r2SCAN+rVV10 predicts that a free-standing (100) film of 6 cation layers cut from antipolar orthorhombic (Pbca) HfO2 (indexed on a 10.0 × 5.2 × 5.0 Å cell, bare) (remark: not checked against measurements; it may have no barrier to the lower form; only metastable) has a surface energy γ (mean of both faces) of 2.37 J/m², an E_rel (reference: bulk monoclinic P21/c) of 672.4 meV per cation, an E − E_min (E_min: lowest energy found for this film) of 101 meV per cation and a magnitude of the vacuum-level offset between the two faces of 0.00 eV.
r2SCAN on r2SCAN+rVV10 geometries predicts that a free-standing (211) film of 5 cation layers cut from antipolar orthorhombic (Pbca) Hf0.5Zr0.5O2 (indexed on a 10.0 × 5.2 × 5.1 Å cell, Hf and Zr in alternate planes, in-plane lattice relaxed, with areas as cut, bare) (remark: not checked against measurements) has a surface energy γ (mean of both faces) of 1.28 J/m², an E_rel (reference: bulk monoclinic P21/c) of 400.4 meV per cation, a relative energy of the parent bulk polymorph, referenced to bulk monoclinic P21/c of 40.9 meV per cation and a magnitude of the vacuum-level offset between the two faces of 0.06 eV.